{"formula": "TaCrN2", "sg": "P-3m1", "xc": "r2SCAN", "remark": "doubtful", "mean atomic volume [Å^3/atom]": 10.1}